Computed values

r²SCAN+rVV10 run on rhombohedral Bi2Sb3P3 [R3m] finished: magnetic moment = 0.00 μ_B/atom
optB86b-vdW run on hexagonal CuBi [P63/m] finished: magnetic moment = 0.00 μ_B/atom
r2SCAN run on orthorhombic HfTa2CoB3 [Cmcm] finished: magnetic moment = 0.00 μ_B/atom
r²SCANh run on Cs6MgTl6Sn6 [R-3] finished: magnetic moment = 0.00 μ_B/atom
r2SCAN run on B4O3N2 [Fdd2] finished: magnetic moment = 0.00 μ_B/atom
r²SCAN+rVV10 run on CaC2-II [C2/c] finished: magnetic moment = 0.00 μ_B/atom
r²SCAN+U run on orthorhombic Co2IrO4 [C2221] finished: magnetic moment = 0.14 μ_B/atom
r2SCAN run on monoclinic Cu2NiIn [C2/m] finished: magnetic moment = 0.00 μ_B/atom
r²SCAN+U run on monoclinic Ni2VO3(AsO4) [Cc] finished: magnetic moment = 0.00 μ_B/atom
r2SCAN run on tetragonal ScNbTcIn [I-4m2] finished: magnetic moment = 0.15 μ_B/atom
r2SCAN run on GeRu2O5 [I41/amd] (remark: the magnetic order is undecided) finished: magnetic moment = 0.25 μ_B/atom
r2SCAN run on tetragonal Ni5SbS2 [I4/mmm] finished: magnetic moment = 0.00 μ_B/atom